LAK + Boltzmann transport with a constant mean free path gives KNb4O6 in P4/mmm (crystal structure from r2SCAN) (remark: the same calculation in r2SCAN missed its lab check) an apparent carrier density from the size of the mean Hall coefficient at 295 K of 3.99 ×10²² cm⁻³ and a Hall mobility at 295 K per nm of mean free path of 0.734 cm²/(V s).

PBEsol + Boltzmann transport with a constant mean free path gives β-Mo2N (crystal structure from r2SCAN) (remark: the same calculation in r2SCAN missed its lab check; the lattice has imaginary phonons at 295 K in one or more functionals) an apparent carrier density from the size of the mean Hall coefficient at 295 K of 3.86 ×10²² cm⁻³ and a Hall mobility at 295 K per nm of mean free path of 2.02 cm²/(V s).